At the HSE06 hybrid DFT level, the point defect W_i in zinc-blende GeSi in F-43m, #216 shows a distance from the W atom to its nearest neighbour, Si (charge +1) of 2.40 Å.

At the r2SCAN meta-GGA level, the point defect W_Si in GeSi3 in P-4m2, #115 (an ordered alloy, on the 1c site with 4 Si neighbours at a mean 2.36 Å) shows a distance from the W atom to its nearest neighbour, Si (charge 0) of 2.44 Å and a displacement of the W atom from the lattice site (charge 0) of 0.03 Å.

At the DD-RSH-CAM level, the point defect W_C in 4H-silicon carbide (on the 2b site with 4 Si neighbours at a mean 1.88 Å) shows a distance from the W atom to its nearest neighbour, Si (charge 0) of 2.21 Å, a displacement of the W atom from the lattice site (charge 0) of 1.08 Å, a distance from the W atom to its nearest neighbour, Si (charge -1) of 2.25 Å and a displacement of the W atom from the lattice site (charge -1) of 1.09 Å.

According to HSE06 hybrid DFT, the point defect W_i in FeSi-type ruthenium monosilicide in P2_13, #198 (remark: this charge state isn't settled) has a distance from the W atom to its nearest neighbour, Si (charge +2) of 2.29 Å.